DFT results

Task: estimate the HSE06 on r2SCAN+rVV10 geometries result for (Mg, Ta)-codoped w-AlN with Mg on 16.7% and Ta on 8.33% of cation sites ((0001) epitaxial film, +2% biaxial strain, alloy modeled by one Al36Mg8Ta4N48 SQS, polarization reversal of 48 formula units along the lowest path found without constraints).
Answer: calculated Eg (at the transition state) 3.15 eV

Task: estimate the r2SCAN+rVV10 result for layered hexagonal (held flat) GaN with B on 8.33% of the cation sites (clamped to the wurtzite phase's (0001) plane at +2% biaxial strain, one quasi-random Ga44B4N48 cell) (remark: the same calculation in HSE06 missed its lab check).
Answer: calculated Eg (counting any defect levels) 2.44 eV

Q: What does HSE06 on r2SCAN+rVV10 geometries give for polar orthorhombic (Pca21) HfO2 with Ba on 9.38% of the cation sites and compensating vacancies on 4.69% of the O sites (stress-free, one quasi-random Hf29Ba3O61 cell, uniform polarization reversal with the polar and spacer layers swapping roles) (remark: a more distorted form of the stress-free polar phase is lower; includes an atom's hop to another site; another path to the same state is lower)?
A: The calculated Eg (at the transition state) is 5.43 eV.

Task: estimate the HSE06 on r2SCAN+rVV10 geometries result for bulk ferroelectric Hf0.5Zr0.5O2 (Pca2_1) (ordered alloy, at +1% biaxial strain in its (001) plane) (remark: not checked against measurements).
Answer: calculated Eg 5.73 eV

Q: What does HSE06 on r2SCAN+rVV10 geometries give for orthorhombic antipolar HfO2 (space group No. 61, Pbca) containing cerium on 37.5% of its cation sites (zero stress, one Hf20Ce12O64 special quasirandom structure (SQS)) (remark: not checked against measurements)?
A: The calculated Eg (counting any defect levels) is 3.71 eV.

Q: What does HSE06 on r2SCAN+rVV10 geometries give for wurtzite Al0.75Sc0.25N containing 16.7 at.% gallium relative to total cations ((0001) film, +2% biaxial strain, Al28Sc12Ga8N48 SQS cell, homogeneous polarization switching via the h-BN-like structure)?
A: The calculated Eg (at the transition state) is 3.02 eV.

Task: estimate the HSE06 on r2SCAN+rVV10 geometries result for a 7-layer stack of H-MoTe2 in AbA BcB CaC AbA BcB CaC AbA stacking (stacking sequence read from the bottom up, capital letters denote anions) (remark: not checked against measurements).
Answer: calculated Eg 1.17 eV

Q: What does HSE06 on r2SCAN+rVV10 geometries give for perovskite SrTiO3 ((111) film at -3% biaxial strain, space group C2/m) (remark: not checked against measurements)?
A: The calculated Eg is 3.47 eV.

Task: estimate the LDA result for layered hexagonal (held flat) Al0.83Sc0.17N with Gd on 2.08% of the cation sites (stress-free, one quasi-random Al39Sc8GdN48 cell) (remark: the same calculation in HSE06 missed its lab check; 4f levels left out).
Answer: calculated Eg (counting any defect levels) 2.09 eV

Q: What does DD-PBE0 on r2SCAN+rVV10 geometries give for MgO in the rock-salt structure with Be occupying 2 of the 16 Mg sites in the cell ((001) thin film clamped to the VN substrate lattice, modeled by one SQS in space group P1) (remark: not checked against measurements)?
A: The calculated Eg is 8.09 eV.

Q: What does HSE06 on r2SCAN+rVV10 geometries give for B-substituted Al0.75Sc0.25N in the zinc blende structure, with a B cation site fraction of 8.33% (zero stress, one Al32Sc12B4N48 special quasirandom structure (SQS)) (remark: this method missed its lab check)?
A: The calculated Eg (counting any defect levels) is 3.14 eV.

Task: estimate the DD-PBE0 on r2SCAN+rVV10 geometries result for anatase TiO2:Pb (1 Pb replacing Ti, 1 O vacancy, 16-formula-unit cell) (lowest-energy configuration found, zero stress, space group Pm) (remark: not checked against measurements).
Answer: calculated Eg 3.19 eV